formula, space group, system, method, mean atomic volume [Å^3/atom]
MnReS4, P-1, -1.5% uniaxial strain along [001], PBE+D3(BJ), 16.7